Simulation summary

monoclinic PtHfS₄ [P2/m], atomically thin sheet, 3 layers / PBE+D3(BJ) (remark: doubtful: the cells may differ in a second way, such as a distortion that only some of them made, so their differences needn't come from the stated change) / electron effective mass m*: 0.43 m0
BiSb₃Se₃STe₂, atomically thin sheet / PBE / average distance from each atom to its closest neighbor: 2.826 Å / out-of-plane distance between the outermost atoms: 7.294 Å / unit-cell edge length a: 4.141 Å / unit-cell parameter b: 7.211 Å / average distance d_avg from Se to the 3 nearest atoms: 2.840 Å / average distance d_avg from S to the 3 nearest atoms: 2.740 Å
orthorhombic ordered CuIn₀.₅Al₁.₅ [Fmm2], (110) face, 8.8 Å film / PW91 (remark: doubtful: it includes the strain energy of another functional's geometry) / γ_surf: 0.93 J m⁻²
delta-Ni₃Nb, (100) face, 6.4 Å film / r2SCAN / work function Φ: 4.73 eV
orthorhombic ordered Sn₀.₅Ge₀.₅O₂ [Cmmm], (010) face, 9.8 Å film / LDA / theoretical bandgap: 0.92 eV
hexagonal MoTiN₂ [P6₃/mmc], W_{Mo}, 1 in 8 / optB88-vdW / density of states within about 0.4 eV of the Fermi energy: 0.538 states/eV per atom
B4N3P [Cm], Si substituting for B (next to 2 N), 1 in 16 / r2SCAN / theoretical widest band gap in the vicinity of the Fermi level: 0.501 eV / theoretical E_LUMO − E_HOMO: 0.000 eV
monoclinic InSb₃Se₃Te₃ [Cm], atomically thin sheet, 2 layers / LDA (remark: doubtful) / E_vac − E_VBM: 5.56 eV
cubic Pt [Fm-3m], Pd_{Pt}, 1 in 27 / MACE-MPA-0 (machine-learned potential) / substitution energy: -0.12 eV
cubic ZnBa₂TeO₆ [Fm-3m] / MACE-MPA-0 (machine-learned potential) / aggregate compressional wave velocity V_P: 4.846 km s⁻¹ / speed of sound (shear waves, polycrystal): 2.514 km s⁻¹ / Debye temperature from elastic constants: 345.6 K
trigonal AlIn₅As₂Sb₄ [P3m1], S_{Sb} (site 3 of 4), 1 in 16 / PET-MAD-S 1.6 (machine-learned potential) / substitution energy: -0.54 eV
monoclinic ordered W₀.₅Mo₀.₅SSe [Cm], atomically thin sheet, 1 layer / r2SCAN / electron affinity (EA): 4.04 eV
4H-GaSe, atomically thin sheet, 2 layers / PBE+D4 / directionally averaged hole effective mass (harmonic mean): 1.970 m0
rhombohedral TaS₂ [R-3m], atomically thin sheet, 4 layers / PBE+D3(BJ) / cleavage energy E_cl: 0.61 J m⁻²
tetragonal Ga₂Te₅ [I4/m], Sn_{Ga}, 1 in 8 / PBEsol / substitution energy: 0.83 eV
orthorhombic CaCl₂ [Pnnm] / r2SCAN / formation energy per atom: -2.72 eV/atom; vs expt.: formation enthalpy = -795.4 kJ/mol (298 K)
NiB [Cmcm], (100) surface, 8.7 Å film / PBEsol / theoretical bandgap: 0.00 eV; vs expt.: bulk NiB (Cmcm): band gap = 0 eV (metallic, no gap)
rutile SnO2 [P42/mnm] / PBE / theoretical widest band gap in the vicinity of the Fermi level: 0.980 eV / theoretical E_LUMO − E_HOMO: 0.980 eV; vs expt.: band gap = 3.5 eV (approximate)
monoclinic ordered GaAs₀.₈Sb₀.₂ [Cm] / HSE06@PBE / theoretical direct gap E_g,dir: 0.905 eV
TaPbS2 [P63/mmc], neutral Pb-on-S antisite, 32-atom cell, from the pure elements / PBEsol (remark: doubtful) / E_form: 3.85 eV
monoclinic SiO₂ [C2], neutral V_{Si} (site 1 of 3), 24-atom cell / PBE / total magnetization of the cell: 4 Bohr magnetons / maximum local spin moment: 0.598 Bohr magnetons
trigonal TaSi₃C₄ [P3m1], (11-20) face, 6.3 Å film / RPBE / theoretical direct gap E_g,dir: 0.544 eV
trigonal LuLa₃O₆ [P3m1], (11-20) face, 3.9 Å film / PBE / electron affinity (EA): 1.53 eV
monoclinic ZrNbS₂Te₂ [P2/m], atomically thin sheet, 2 layers / r2SCAN+D3(BJ) / cleavage energy E_cl: 0.44 J m⁻²